Relaxed structures from a DFT study of these cases:
- a Si vacancy with added H near the interface of nitrided SiO2 on 4H-SiC(11-20)
- a Si vacancy near the interface of nitrided SiO2 on 4H-SiC(11-20)

They can include metastable forms and reference structures, such as a clean host or a free molecule. Learned potentials proposed many of the starting structures, and made any amorphous part.

A periodic cell (C68H5N12O60Si106, charge +2, net moment 1 μB), relaxed in HSE06:
251
Lattice="10.6618 0 0 0 10.0772 0 0.2082 1.0451 27.3764" pbc="T T T"
Si 2.629 0.169 0.613
C 2.72 2.129 0.584
Si 8.009 0.403 0.737
Si 0.947 2.88 0.653
Si 9.948 5.386 0.688
Si 6.193 7.815 0.725
C 6.299 9.688 0.723
Si 6.26 2.851 0.802
Si 4.587 5.282 0.797
Si 0.935 7.842 0.784
N 7.843 2.148 0.938
N 0.869 4.64 0.874
N 6.206 4.601 0.923
N 4.627 7.031 0.935
N 10.013 7.133 0.922
N 1.004 9.602 0.877
C 8.931 4.666 2.138
C 3.615 9.656 2.146
Si 0.071 0.237 2.183
Si 5.371 0.261 2.213
C 0.037 2.126 2.151
Si 3.577 2.741 2.212
Si 8.908 2.775 2.188
C 3.577 4.638 2.239
Si 1.815 5.271 2.212
Si 7.162 5.282 2.209
C 1.875 7.151 2.236
C 7.205 7.169 2.168
Si 3.645 7.749 2.22
Si 8.979 7.796 2.19
C 8.959 9.698 2.171
C 5.34 2.143 2.267
Si 2.715 0.216 3.716
Si 8.065 0.246 3.738
C 2.689 2.114 3.744
Si 0.915 2.749 3.727
Si 9.82 5.28 3.727
Si 6.298 7.795 3.736
C 6.284 9.687 3.747
C 8.059 2.147 3.767
Si 6.269 2.764 3.77
C 0.931 4.641 3.763
C 6.282 4.657 3.775
Si 4.493 5.272 3.767
C 4.518 7.172 3.784
C 9.83 7.18 3.763
Si 0.955 7.791 3.758
C 0.935 9.683 3.757
Si 0.056 0.237 5.285
Si 5.388 0.238 5.275
C 0.046 2.13 5.29
C 5.376 2.131 5.304
Si 3.597 2.748 5.276
Si 8.937 2.758 5.291
C 3.603 4.638 5.304
C 8.938 4.647 5.284
Si 1.827 5.271 5.284
Si 7.165 5.28 5.29
C 1.842 7.167 5.299
C 7.176 7.174 5.287
Si 3.618 7.795 5.293
Si 8.949 7.797 5.284
C 3.61 9.683 5.279
C 8.941 9.685 5.292
C 2.714 2.132 6.835
C 8.043 2.131 6.839
Si 0.938 2.754 6.814
Si 6.268 2.756 6.822
C 0.943 4.642 6.833
C 6.274 4.645 6.836
Si 4.499 5.275 6.822
Si 9.834 5.275 6.809
C 4.507 7.172 6.841
C 9.841 7.168 6.827
Si 0.954 7.794 6.816
Si 6.279 7.797 6.805
C 0.942 9.682 6.84
C 6.271 9.684 6.829
Si 2.716 10.317 6.811
Si 8.047 10.316 6.816
Si 7.171 5.278 8.346
C 7.171 7.173 8.347
Si 8.948 7.788 8.339
Si 5.38 10.312 8.349
C 5.378 2.13 8.372
C 10.709 2.128 8.366
Si 3.603 2.762 8.36
Si 8.934 2.75 8.358
C 8.942 4.638 8.362
C 3.614 4.651 8.373
Si 1.837 5.273 8.35
C 1.852 7.17 8.362
Si 3.623 7.801 8.359
C 3.6 9.691 8.375
C 8.933 9.677 8.373
Si 10.706 10.315 8.362
C 8.034 2.118 9.913
C 2.707 2.155 9.925
Si 0.924 2.75 9.894
Si 6.267 2.768 9.881
C 0.952 4.636 9.902
C 6.283 4.659 9.903
Si 4.51 5.287 9.887
Si 9.838 5.257 9.88
C 4.534 7.184 9.931
C 9.851 7.154 9.878
Si 0.953 7.791 9.867
Si 6.317 7.77 9.888
C 0.922 9.681 9.929
C 6.269 9.664 9.918
Si 2.689 10.339 9.888
Si 8.037 10.307 9.89
N 7.286 7.088 11.246
C 10.687 2.107 11.443
C 5.379 2.165 11.434
Si 8.905 2.714 11.447
C 8.932 4.614 11.441
Si 1.853 5.266 11.413
Si 7.188 5.311 11.397
C 1.845 7.174 11.408
Si 8.939 7.734 11.377
Si 3.594 7.851 11.398
C 3.558 9.725 11.45
Si 5.32 10.347 11.373
Si 3.589 2.795 11.458
C 3.658 4.706 11.456
C 8.896 9.625 11.461
Si 10.685 10.288 11.468
Si 9.874 5.216 12.933
C 9.859 7.114 12.914
Si 0.981 7.764 12.946
C 7.981 2.049 13.041
C 2.662 2.163 13.041
Si 0.885 2.706 12.993
Si 6.258 2.8 12.973
C 0.962 4.611 12.964
C 6.342 4.741 13.013
Si 4.563 5.355 12.999
C 4.636 7.359 13.007
C 6.142 9.555 12.957
Si 7.978 10.207 12.964
Si 2.667 10.363 12.995
C 5.786 8.175 13.079
C 0.91 9.646 13.078
N 5.224 2.168 14.247
N 2.043 7.1 14.195
N 10.565 1.945 14.302
N 3.55 4.673 14.28
Si 1.927 5.361 14.384
Si 8.873 7.5 14.421
N 8.911 9.452 14.412
Si 5.269 10.504 14.409
Si 8.99 2.699 14.525
Si 3.643 2.918 14.462
C 9.07 4.584 14.547
Si 7.38 5.427 14.466
Si 3.539 7.897 14.53
C 3.58 9.748 14.512
Si 10.645 10.301 14.573
H 8.39 9.72 15.255
H 3.055 10.123 15.399
O 6.35 10.111 15.544
O 1.007 5.109 15.713
O 9.751 7.018 15.725
H 8.422 2.185 15.792
O 6.499 5.141 15.781
Si 10.07 5.405 15.938
O 4.181 7.366 15.901
O 3.153 2.587 15.982
O 0.395 9.888 16.091
O 4.183 4.73 17.076
Si 5.755 5.124 17.211
Si 6.363 10.056 17.163
Si 3.351 3.382 17.413
O 9.608 4.985 17.41
Si 4.608 7.637 17.451
O 5.093 9.174 17.585
O 7.749 9.369 17.555
O 6.397 1.471 17.691
Si 0.526 9.999 17.746
O 5.823 6.629 17.778
O 0.427 1.479 18.097
O 1.921 3.605 18.089
O 6.448 4.038 18.164
O 1.94 9.439 18.268
O 4.254 2.571 18.482
O 3.392 7.363 18.453
O 10.045 9.18 18.54
Si 5.859 2.621 18.677
Si 0.976 2.676 19.032
Si 9.895 5.012 19.013
Si 8.498 9.295 19.005
O 0.438 6.048 19.324
Si 2.724 8.525 19.368
O 10.345 3.533 19.469
O 7.872 8.017 19.749
O 8.611 5.5 19.867
O 8.237 10.604 19.911
O 3.938 9.315 20.062
O 6.346 2.371 20.167
O 1.837 2.151 20.276
O 1.758 7.926 20.506
Si 8.41 6.865 20.748
Si 0.641 6.796 20.757
Si 7.205 1.24 20.953
O 9.872 7.414 21.202
O 6.134 10.19 21.419
Si 4.559 9.793 21.48
O 3.743 1.048 21.836
Si 2.352 1.842 21.77
O 1.014 5.727 21.907
O 7.439 6.625 21.997
O 8.056 1.993 22.096
O 1.176 0.98 22.477
O 4.321 8.598 22.53
O 2.653 3.175 22.633
O 9.678 4.133 22.664
O 6.999 4.234 22.931
Si 8.32 3.294 23.044
Si 0.177 5.168 23.185
Si 6.833 5.81 23.283
O 5.302 6.323 23.549
Si 4.938 7.896 23.846
O 10.188 6.383 23.992
O 6.39 8.54 24.068
Si 1.012 10.856 24.077
Si 2.32 3.401 24.202
O 1.214 4.557 24.247
O 10.124 10.74 24.44
O 1.891 9.6 24.541
O 8.56 2.786 24.564
O 7.698 6.002 24.646
O 1.643 2.072 24.817
O 7.551 10.527 25.035
O 3.599 3.746 25.108
Si 9.096 6.673 25.125
O 3.995 8.24 25.127
O 8.88 8.269 25.072
Si 8.881 1.341 25.2
Si 7.424 8.94 25.213
Si 2.839 9.181 25.775
Si 4.042 3.993 26.636
O 9.529 6.132 26.591
O 6.896 8.405 26.637
O 3.382 10.492 26.632
O 9.157 1.335 26.788
H 0.41 3.614 26.798
O 1.888 8.375 26.81
O 5.59 3.471 26.856
O 4.111 5.617 26.871
H 5.967 11.08 27.209

A periodic cell (C68H5N12O60Si106, charge +2, net moment 1 μB), relaxed in HSE06:
251
Lattice="10.6618 0 0 0 10.0772 0 0.2082 1.0451 27.3764" pbc="T T T"
Si 2.635 0.169 0.617
C 2.724 2.132 0.592
Si 8.014 0.416 0.732
Si 0.951 2.884 0.66
Si 9.944 5.39 0.686
Si 6.2 7.82 0.734
C 6.304 9.694 0.734
Si 6.262 2.858 0.816
Si 4.589 5.287 0.803
Si 0.939 7.844 0.792
N 0.867 4.645 0.88
N 6.208 4.607 0.937
N 4.631 7.037 0.942
N 10.014 7.136 0.932
N 1.008 9.605 0.886
N 7.845 2.158 0.954
C 8.933 4.673 2.147
Si 0.077 0.242 2.192
Si 5.377 0.266 2.227
C 0.041 2.131 2.162
Si 3.58 2.745 2.221
Si 8.912 2.782 2.2
C 3.578 4.643 2.247
Si 1.814 5.276 2.219
Si 7.165 5.288 2.222
C 1.876 7.156 2.248
C 7.207 7.176 2.186
Si 3.648 7.754 2.227
Si 8.982 7.802 2.2
C 3.62 9.661 2.156
C 8.964 9.706 2.174
C 5.345 2.148 2.283
Si 2.721 0.222 3.727
Si 8.072 0.254 3.749
Si 0.919 2.755 3.738
Si 9.822 5.288 3.737
C 2.694 2.12 3.755
C 8.065 2.155 3.783
Si 6.274 2.77 3.786
C 0.933 4.648 3.772
C 6.284 4.665 3.791
Si 4.494 5.277 3.775
C 4.519 7.178 3.791
C 9.83 7.19 3.78
Si 0.957 7.798 3.769
Si 6.299 7.802 3.753
C 0.94 9.691 3.77
C 6.29 9.694 3.767
Si 0.062 0.246 5.3
Si 5.396 0.244 5.299
C 0.052 2.138 5.304
C 5.384 2.138 5.324
Si 3.602 2.754 5.287
Si 8.943 2.767 5.307
C 3.605 4.644 5.311
C 8.941 4.657 5.299
Si 1.827 5.277 5.294
Si 7.167 5.287 5.307
C 1.841 7.175 5.313
C 7.175 7.182 5.314
Si 3.618 7.801 5.297
Si 8.949 7.807 5.305
C 3.617 9.69 5.294
C 8.946 9.695 5.309
C 2.721 2.138 6.847
Si 0.945 2.763 6.828
Si 6.277 2.765 6.842
C 0.944 4.651 6.843
Si 4.499 5.279 6.828
Si 9.834 5.286 6.827
C 4.502 7.177 6.844
Si 0.945 7.803 6.829
Si 6.275 7.804 6.832
Si 2.723 10.325 6.826
Si 8.061 10.329 6.84
C 8.054 2.144 6.862
C 6.278 4.656 6.857
C 9.832 7.182 6.856
C 0.949 9.692 6.858
C 6.282 9.691 6.867
Si 3.597 7.804 8.345
C 5.389 2.14 8.393
C 10.724 2.141 8.385
Si 3.61 2.764 8.373
Si 8.95 2.766 8.382
C 3.61 4.651 8.373
C 8.949 4.656 8.384
Si 1.832 5.282 8.362
Si 7.176 5.278 8.373
C 1.823 7.179 8.375
C 7.177 7.178 8.396
Si 8.951 7.808 8.379
C 3.612 9.693 8.391
C 8.95 9.695 8.401
Si 0.067 10.328 8.389
Si 5.385 10.332 8.382
C 2.727 2.141 9.938
C 8.061 2.146 9.946
Si 0.945 2.762 9.913
Si 6.284 2.765 9.906
C 6.284 4.648 9.918
C 0.951 4.654 9.912
Si 4.508 5.275 9.882
Si 9.834 5.282 9.912
C 4.505 7.18 9.876
C 9.803 7.184 9.949
Si 0.943 7.803 9.902
Si 6.249 7.819 9.865
Si 2.734 10.332 9.923
Si 8.074 10.337 9.925
C 0.951 9.691 9.965
C 6.298 9.693 9.979
C 3.645 4.657 11.428
Si 1.857 5.271 11.426
C 1.87 7.184 11.414
Si 3.63 7.821 11.37
Si 5.399 10.384 11.448
C 10.73 2.137 11.466
C 5.41 2.164 11.47
Si 3.607 2.771 11.468
Si 8.954 2.759 11.482
C 8.955 4.652 11.469
Si 7.168 5.209 11.458
C 7.067 7.136 11.538
Si 8.945 7.822 11.492
C 3.661 9.703 11.503
C 8.905 9.703 11.507
Si 10.738 10.321 11.514
C 6.027 7.503 12.396
C 4.752 7.146 12.873
Si 0.932 2.74 13.021
Si 6.296 2.782 13.024
C 0.976 4.646 12.979
C 6.327 4.65 13.048
Si 4.543 5.23 12.966
Si 9.883 5.29 12.976
C 9.901 7.185 12.987
Si 1.045 7.806 12.974
Si 2.754 10.36 13.04
C 2.712 2.159 13.058
C 8.069 2.158 13.083
C 0.989 9.689 13.109
O 6.367 10.065 13.103
Si 8.141 10.369 13.069
N 2.176 7.116 14.15
N 10.621 2.025 14.329
N 5.281 2.189 14.325
N 3.56 4.641 14.29
Si 1.966 5.392 14.389
Si 3.745 7.833 14.379
N 9.014 9.61 14.39
C 3.793 9.691 14.448
Si 3.678 2.898 14.492
Si 7.306 5.341 14.534
N 7.459 7.097 14.529
Si 9.035 7.828 14.51
Si 9.062 2.8 14.574
C 9.073 4.689 14.57
Si 10.648 10.365 14.591
Si 5.463 10.551 14.593
H 6.766 7.518 15.135
H 3.292 9.943 15.397
O 1.025 5.191 15.709
O 4.391 7.266 15.74
H 8.479 2.29 15.832
O 6.451 4.893 15.816
O 9.877 7.167 15.751
Si 10.094 5.537 15.933
O 3.127 2.555 15.982
O 0.519 9.94 16.066
Si 6.334 10.124 16.834
O 4.129 4.705 17.116
Si 5.713 5.061 17.237
Si 4.659 7.625 17.314
O 5.119 9.175 17.341
O 7.693 9.426 17.349
Si 3.3 3.347 17.416
O 9.589 5.068 17.377
O 6.329 1.518 17.465
O 5.835 6.596 17.723
Si 0.527 10.01 17.714
O 0.358 1.471 18.121
O 1.868 3.585 18.073
O 3.376 7.408 18.245
O 6.373 4.017 18.253
O 1.931 9.497 18.309
O 9.994 9.155 18.385
O 4.193 2.492 18.455
Si 5.803 2.547 18.602
Si 8.439 9.297 18.812
Si 0.915 2.678 19.029
Si 9.875 5.04 18.977
O 0.442 6.047 19.282
Si 2.766 8.502 19.284
O 10.285 3.551 19.428
O 7.85 8.015 19.594
O 8.602 5.53 19.84
O 8.21 10.575 19.778
O 4.05 9.185 19.981
O 6.275 2.223 20.075
O 1.772 2.189 20.289
O 1.823 7.881 20.433
Si 0.643 6.818 20.699
Si 8.406 6.927 20.664
Si 7.209 1.175 20.872
O 9.877 7.481 21.102
Si 4.593 9.735 21.411
O 6.174 10.12 21.412
O 3.735 0.986 21.673
Si 2.365 1.811 21.735
O 0.989 5.759 21.866
O 7.459 6.695 21.944
O 8.055 1.992 21.983
O 1.205 0.956 22.48
O 4.316 8.598 22.518
O 2.738 3.106 22.633
O 9.703 4.106 22.619
O 7.033 4.264 22.826
Si 8.323 3.282 22.953
Si 0.185 5.158 23.141
Si 6.86 5.835 23.21
O 5.322 6.326 23.497
Si 4.936 7.889 23.827
O 10.2 6.353 23.986
O 6.383 8.532 24.082
Si 1.019 10.855 24.077
Si 2.351 3.382 24.18
O 1.253 4.545 24.171
O 10.127 10.751 24.434
O 8.521 2.763 24.48
O 7.707 5.993 24.594
O 1.883 9.596 24.559
O 1.65 2.074 24.814
O 7.553 10.513 25.035
O 3.607 3.744 25.115
Si 9.099 6.655 25.105
O 3.988 8.225 25.113
O 8.882 8.252 25.059
Si 8.869 1.35 25.172
Si 7.429 8.927 25.216
Si 2.844 9.171 25.779
Si 4.047 3.995 26.64
O 9.523 6.132 26.587
O 3.388 10.483 26.64
O 6.916 8.404 26.653
O 9.14 1.38 26.765
H 0.416 3.616 26.805
O 1.897 8.369 26.824
O 5.594 3.475 26.871
O 4.115 5.62 26.878
H 5.966 11.084 27.224

A periodic cell (C68H5N12O60Si106, charge +1), relaxed in HSE06:
251
Lattice="10.6618 0 0 0 10.0772 0 0.2082 1.0451 27.3764" pbc="T T T"
Si 2.627 0.167 0.612
C 2.717 2.128 0.582
Si 8.007 0.402 0.738
Si 0.944 2.88 0.651
Si 9.944 5.386 0.692
Si 6.191 7.816 0.726
C 6.295 9.689 0.718
Si 6.258 2.851 0.802
Si 4.585 5.283 0.798
Si 0.932 7.841 0.782
N 7.841 2.148 0.931
N 0.866 4.64 0.868
N 6.204 4.602 0.92
N 4.624 7.032 0.931
N 10.009 7.133 0.918
N 1 9.602 0.869
C 0.033 2.125 2.145
C 8.927 4.666 2.135
C 3.612 9.656 2.141
Si 0.068 0.237 2.179
Si 5.368 0.262 2.211
Si 3.574 2.741 2.213
Si 8.904 2.775 2.187
C 3.574 4.638 2.236
Si 1.811 5.271 2.21
Si 7.158 5.283 2.21
C 1.871 7.151 2.229
C 7.201 7.169 2.166
Si 3.641 7.75 2.22
Si 8.976 7.797 2.189
C 8.956 9.698 2.167
C 5.337 2.144 2.262
Si 2.712 0.216 3.714
Si 8.062 0.247 3.737
C 2.684 2.115 3.738
Si 0.91 2.749 3.725
Si 9.815 5.281 3.728
Si 6.292 7.796 3.736
C 0.932 9.684 3.748
C 6.28 9.688 3.738
C 8.055 2.149 3.761
Si 6.264 2.766 3.769
C 0.926 4.642 3.755
C 6.277 4.659 3.771
Si 4.488 5.272 3.768
C 4.513 7.172 3.78
C 9.825 7.182 3.758
Si 0.95 7.792 3.752
Si 0.052 0.239 5.28
Si 5.386 0.239 5.271
C 0.041 2.131 5.28
C 5.372 2.133 5.296
Si 3.592 2.748 5.275
Si 8.931 2.76 5.29
C 3.596 4.639 5.298
C 8.931 4.65 5.279
Si 1.82 5.271 5.28
Si 7.158 5.282 5.293
C 1.835 7.168 5.285
C 7.169 7.176 5.283
Si 3.611 7.795 5.293
Si 8.942 7.799 5.285
C 3.607 9.683 5.271
C 8.938 9.687 5.283
C 2.709 2.131 6.825
C 8.039 2.136 6.832
Si 0.933 2.755 6.809
Si 6.264 2.76 6.821
C 0.933 4.642 6.82
C 6.267 4.649 6.832
Si 4.491 5.274 6.823
Si 9.822 5.279 6.812
C 4.497 7.17 6.838
C 9.827 7.173 6.824
Si 0.942 7.795 6.803
Si 6.269 7.8 6.806
C 0.941 9.684 6.825
C 6.27 9.687 6.814
Si 2.715 10.314 6.809
Si 8.046 10.32 6.813
Si 1.824 5.273 8.34
C 1.836 7.168 8.33
C 7.153 7.177 8.346
Si 8.927 7.798 8.344
Si 5.384 10.321 8.339
C 5.375 2.135 8.357
C 10.704 2.131 8.352
Si 3.6 2.757 8.357
Si 8.929 2.758 8.361
C 3.602 4.648 8.365
C 8.928 4.647 8.357
Si 7.156 5.283 8.356
Si 3.609 7.796 8.363
C 3.608 9.684 8.361
C 8.936 9.687 8.358
Si 10.71 10.319 8.354
Si 0.924 7.798 9.822
C 2.706 2.128 9.906
C 8.042 2.136 9.914
Si 0.927 2.746 9.882
Si 6.265 2.765 9.88
C 0.926 4.632 9.873
C 6.271 4.648 9.899
Si 4.5 5.271 9.893
Si 9.813 5.274 9.885
C 4.507 7.171 9.937
C 9.826 7.17 9.869
Si 6.274 7.818 9.884
C 0.943 9.684 9.905
C 6.275 9.696 9.878
Si 2.716 10.316 9.89
Si 8.057 10.32 9.893
C 7.289 7.125 11.273
C 1.801 7.166 11.313
C 10.714 2.122 11.431
C 5.374 2.171 11.419
Si 3.585 2.756 11.439
C 3.606 4.638 11.419
C 8.934 4.637 11.449
Si 1.824 5.253 11.377
Si 7.156 5.278 11.433
Si 3.545 7.812 11.405
Si 9.001 7.814 11.428
C 8.958 9.697 11.441
Si 5.389 10.34 11.384
Si 8.929 2.747 11.453
C 3.609 9.693 11.452
Si 10.731 10.31 11.455
Si 1.026 7.804 12.85
C 0.949 4.612 12.943
Si 9.863 5.279 12.948
C 6.305 9.941 12.931
C 2.682 2.133 13.036
C 8.034 2.157 13.043
Si 0.905 2.704 12.987
Si 6.252 2.793 12.973
C 6.253 4.722 13.02
Si 4.427 5.232 12.996
C 9.945 7.168 12.96
Si 2.726 10.342 12.992
Si 8.113 10.307 13.002
C 3.883 7.04 13.13
C 0.984 9.666 13.075
N 2.372 7.021 13.925
H 6.692 7.623 14.022
N 10.6 2 14.309
N 5.255 2.188 14.288
N 3.509 4.55 14.321
Si 1.95 5.297 14.338
N 9.043 9.589 14.339
N 7.454 7.091 14.416
Si 9.012 7.834 14.445
Si 5.387 10.528 14.406
Si 3.651 2.83 14.489
Si 9.027 2.776 14.538
Si 7.277 5.367 14.486
C 3.675 9.782 14.52
C 9.05 4.682 14.552
Si 10.629 10.332 14.57
Si 3.702 7.977 14.661
H 3.176 10.189 15.409
O 6.33 10.046 15.608
O 1.012 5.316 15.661
O 9.779 7.162 15.733
H 8.454 2.279 15.805
O 6.478 4.879 15.801
Si 10.052 5.55 15.904
O 3.162 2.489 16.015
O 4.162 7.398 16.061
O 0.485 9.895 16.077
O 4.191 4.663 17.116
Si 5.774 5.017 17.23
Si 6.456 10.012 17.196
Si 3.373 3.305 17.425
O 9.657 5.084 17.39
Si 4.718 7.597 17.583
O 7.856 9.369 17.587
O 6.456 1.429 17.737
O 5.243 9.106 17.749
Si 0.587 9.948 17.723
O 5.904 6.53 17.768
O 0.502 1.418 18.132
O 1.943 3.578 18.085
O 1.995 9.334 18.231
O 6.444 3.985 18.257
O 4.264 2.486 18.502
O 3.533 7.316 18.624
O 10.127 9.154 18.585
Si 5.87 2.551 18.716
Si 0.998 2.655 19.028
Si 9.934 5.021 18.988
Si 8.575 9.281 19.029
O 10.352 3.518 19.406
O 0.492 6.023 19.356
Si 2.761 8.507 19.407
O 7.924 8.006 19.767
O 8.655 5.486 19.868
O 8.292 10.569 19.973
O 3.903 9.395 20.106
O 6.341 2.307 20.215
O 1.855 2.177 20.3
O 1.782 7.92 20.545
Si 0.676 6.777 20.784
Si 8.446 6.844 20.752
Si 7.232 1.197 20.987
O 9.903 7.381 21.235
Si 4.566 9.817 21.517
O 6.155 10.156 21.47
Si 2.371 1.858 21.787
O 3.776 1.084 21.904
O 1.048 5.714 21.943
O 7.459 6.602 21.994
O 8.072 1.974 22.128
O 1.195 0.983 22.485
O 4.31 8.603 22.546
O 2.642 3.198 22.65
O 9.684 4.131 22.674
O 7.005 4.222 22.944
Si 8.329 3.287 23.055
Si 0.184 5.161 23.203
Si 6.842 5.803 23.28
O 5.31 6.321 23.541
Si 4.94 7.891 23.849
O 10.192 6.381 24.002
O 6.391 8.537 24.072
Si 1.025 10.851 24.08
Si 2.316 3.402 24.221
O 1.197 4.544 24.286
O 10.136 10.739 24.444
O 1.899 9.591 24.539
O 8.575 2.789 24.58
O 7.698 6.001 24.648
O 1.658 2.061 24.83
O 7.56 10.527 25.028
O 3.602 3.751 25.113
Si 9.095 6.671 25.128
O 3.999 8.227 25.135
O 8.882 8.268 25.072
Si 8.891 1.338 25.204
Si 7.427 8.94 25.214
Si 2.842 9.173 25.778
Si 4.042 3.994 26.641
O 9.522 6.13 26.594
O 6.897 8.408 26.637
O 3.384 10.486 26.631
O 9.159 1.326 26.791
H 0.41 3.613 26.795
O 1.883 8.37 26.806
O 5.59 3.473 26.854
O 4.11 5.619 26.87
H 5.965 11.08 27.204
